Computed values

LDA run on Sn₅S₂SeTe₂ [No. 107] (remark: doubtful: the gap is so narrow that the bands may be crossed or inverted) finished: calculated direct gap Eg,dir = 0.199 eV
PBEsol run on KNaLiNiO₂ [No. 119] finished: lattice constant a = 4.382 Å, unit-cell parameter c = 9.109 Å, volumetric mass density = 3.033 g/cc, mean nearest-neighbour distance = 2.093 Å
r2SCAN+SOC run on Cd5ZnSTe5 [P3m1] finished: E_f = -0.57 eV/atom
PET-OMat-S (machine-learned potential) run on intermetallic Mn₂PdAu₃ [No. 65] (remark: doubtful: it relaxed to a cell whose proportions differ from the given one's by over 8%) finished: average volume per atom = 16.5 Å³/atom
HSEsol run on Pb₄H₆Cl₁₀Si₄ [No. 2], external pressure of 1.5 GPa finished: calculated direct gap Eg,dir = 2.936 eV
r2SCAN run on tantalum hafnium oxide (TaHf₅O₁₂) [No. 12] (remark: doubtful) finished: E_f = -3.68 eV/atom
MACE-MPA-0 (machine-learned potential) run on CrCo3 [Pmmn] finished: incompressibility = 222 GPa
HSE12 run on rutile vanadium dioxide [No. 136], -0.75% uniaxial deformation along [110] finished: largest atomic spin magnetic moment = 0.887 μB